Formula & Space group & System & Theory & Volume [Å³/atom] \\
\hline
Cu$_2$NiSe$_3$ & P$\bar{6}$m2 & under 1.5 GPa pressure & DFT-PBE & 20 \\